Calculated properties

Task: estimate the PBE0 result for the complex formed by scandium on the hafnium site and zirconium on the hafnium site in monoclinic hafnium(IV) oxide.
Answer: pairing energy for (Sc_Hf-Zr_Hf) (q = 0) formed from Sc_Hf (q = 0) + Zr_Hf (q = 0) (positive = bound) 0.00 eV and pairing energy for (Sc_Hf-Zr_Hf) (q = -1) formed from Sc_Hf (q = -1) + Zr_Hf (q = 0) (positive = bound) 0.02 eV